DFT results

formula, functional, remark, result
glassy Co₆₂P₁₇Y₂₁, r2SCAN, a learned potential made the glass, mass density ρm 6.759 g/cm^3; ⟨CN⟩ 11.5; average bond length 2.716 angstrom; formation energy per atom (E_form) -0.341 eV per atom
As₁₈Ge₁₆P₇Se₅₉ glass, r2SCAN+rVV10, a learned potential made the glass, mass density ρm 4.147 g/cm^3; elastic modulus (E) 15.7 GPa; ⟨CN⟩ 2.57; average bond length 2.388 angstrom; formation energy per atom (E_form) -0.108 eV per atom
La₀.₄₈Si₀.₄₇Ti₀.₀₅OxNy glass (N/(N+O) = 0.4), a learned potential, -, ρ_mass 4.838 g/cm^3; number density 68.72 atoms/nm³; average coordination number of the cations 5.532
amorphous Hf85Al15 oxide, r2SCAN+rVV10, a learned potential made the glass, mass density ρm 8.782 g/cm^3; elastic modulus (E) 158 GPa; average coordination number of the cations 6.19; average bond length 2.077 angstrom; formation energy per atom (E_form) -3.66 eV per atom
Al₀.₅₉Ti₀.₂₉Zr₀.₁₂O₁.₇₀₅ glass, r2SCAN+rVV10, a learned potential made the glass, mass density ρm 3.775 g/cm^3; elastic modulus (E) 137 GPa; average coordination number of the cations 5.16; average bond length 1.908 angstrom; formation energy per atom (E_form) -3.29 eV per atom
amorphous (MgO)0.579(Al2O3)0.224(B2O3)0.092(SiO2)0.105, r2SCAN+rVV10, a learned potential made the glass, mass density ρm 2.899 g/cm^3; elastic modulus (E) 121 GPa; average coordination number of the cations 4.44; average bond length 1.861 angstrom; formation energy per atom (E_form) -3.01 eV per atom
SiOxNy glass (N/(N+O) = 0.35), a learned potential, -, ρ_mass 2.604 g/cm^3; number density 78.29 atoms/nm³; average coordination number of the cations 3.998
Zn₀.₇In₀.₁₇Mg₀.₁₃O₁.₀₈₅ glass, r2SCAN+rVV10, a learned potential made the glass, mass density ρm 5.498 g/cm^3; elastic modulus (E) 98.8 GPa; average coordination number of the cations 4.38; average bond length 2.025 angstrom; formation energy per atom (E_form) -1.73 eV per atom